Simulation summary

* V3Mo3Sn2 (R32, no. 155): HSE06 DOS within ~0.2 eV of EF 0.364 states/eV per atom
* Ca4AlAs (P4/mmm): optB88-vdW DOS within ~0.2 eV of EF 0.497 states/eV per atom
* ScPt5Si (P4/mmm, no. 123): HISS DOS within ~0.2 eV of EF 0.216 states/eV per atom
* TiW2Ir (P42/mmc, no. 131): LAK DOS within ~0.2 eV of EF 0.859 states/eV per atom
* BaAu2ZnGa (I-4m2): vdW-DF-cx DOS within ~0.2 eV of EF 0.489 states/eV per atom
* Mn2FeNi (Pmm2, no. 25), under 4 GPa: WC DOS within ~0.2 eV of EF 1.138 states/eV per atom, average vF 2.225 10⁵ m/s
* La3AlO (Pm-3m, no. 221), applied [110]–[001] shear of +3.38%: PBEsol+D3(BJ) DOS within ~0.2 eV of EF 0.567 states/eV per atom, strain-induced change in total energy 3.312 meV atom⁻¹, shear stress τ 1.276 GPa
* Y2Ir2In (Immm), +3% biaxial strain in the (100) plane, other dimensions held: MS-PBEl DOS within ~0.2 eV of EF 0.736 states/eV per atom, strain-induced change in total energy 27.41 meV atom⁻¹, mean in-plane stress σ∥ (positive = tensile) 6.366 GPa
* TaSn2S2Se4 (P3m1, no. 156): rev-vdW-DF2 DOS within ~0.2 eV of EF 0.316 states/eV per atom
* TiMoRu3Ir3 (P4mm, no. 99): mBEEF DOS within ~0.2 eV of EF 0.766 states/eV per atom
* BaCa3Zn2 (P4mm, no. 99): PBEsol DOS within ~0.2 eV of EF 0.847 states/eV per atom, GH 15.30 GPa, Hill-averaged Young's modulus 37.65 GPa, elastic tensor component C11 46.07 GPa, elastic tensor component C12 10.99 GPa, elastic tensor component C13 15.02 GPa
* SrCu2GeP (I4mm, no. 107), fixed SrPd2GeP cell: BEEF-vdW DOS within ~0.2 eV of EF 0.275 states/eV per atom
* Ba4PtP (P2/m, no. 10), ε_biax = +1% in the (010) plane, all other strains zero: HSE06 DOS within ~0.2 eV of EF 0.530 states/eV per atom
* NbNiCo4 (F-43m, no. 216), fixed NbRhCo4 cell: PBEsol DOS within ~0.2 eV of EF 1.746 states/eV per atom, spin polarization near the Fermi level -67.61 %, largest atomic spin magnetic moment 1.162 μB
* YPtAuAg (I-4m2), +0.5% uniaxial strain along [001]: MS-PBEl DOS within ~0.2 eV of EF 0.359 states/eV per atom, average vF 5.888 10⁵ m/s, strain-induced change in total energy 0.107 meV atom⁻¹, longitudinal stress in uniaxial tension (+) or compression (−) 0.551 GPa
* B2NP (R3m, no. 160), (0001) biaxial strain, ε = -0.75%: PBEsol DOS within ~0.2 eV of EF 0.036 states/eV per atom, strain-induced change in total energy 1.604 meV atom⁻¹, mean in-plane stress σ∥ (positive = tensile) -3.871 GPa
* Cr2Mn3Al (P4/mmm), at 20 GPa: MVS DOS within ~0.2 eV of EF 0.647 states/eV per atom
* Mg3Pt2Cu (P4/mmm): r2SCAN DOS within ~0.2 eV of EF 0.248 states/eV per atom, direction-averaged Drude plasma frequency 6.559 eV, intraband plasma frequency ωp (E ∥ ab) 6.334 eV, Drude plasma energy ħω_p along the c axis 6.986 eV, direction-averaged resistivity scaling figure of merit (ρ0λ) 12.07 10⁻¹⁶ Ω m², ρ0λ within the basal plane 12.54 10⁻¹⁶ Ω m²
* CuNb2Sb3 (P-4m2): r2SCAN DOS within ~0.2 eV of EF 0.549 states/eV per atom, GH 79.24 GPa, Hill-averaged Young's modulus 197.1 GPa, elastic tensor component C11 200.1 GPa, elastic tensor component C12 97.32 GPa, elastic tensor component C13 80.43 GPa
* RhCuAl2 (Fm-3m, no. 225): vdW-DF3-opt2 DOS within ~0.2 eV of EF 0.351 states/eV per atom, average vF 8.540 10⁵ m/s
* CaInLaGa (F-43m): PBEsol+D3 DOS within ~0.2 eV of EF 0.747 states/eV per atom, average vF 4.740 10⁵ m/s
* RhCu2In (P4/mmm), +1.2% uniaxial strain along [001]: LDA DOS within ~0.2 eV of EF 0.229 states/eV per atom, average vF 6.932 10⁵ m/s, strain-induced change in total energy 0.704 meV atom⁻¹, longitudinal stress in uniaxial tension (+) or compression (−) 1.698 GPa
* Ti5TaIr2 (P-4m2, no. 115): r2SCAN DOS within ~0.2 eV of EF 1.119 states/eV per atom
* Mg2Cu3Si (R-3m, no. 166): r2SCAN+D3(BJ)-ATM DOS within ~0.2 eV of EF 0.226 states/eV per atom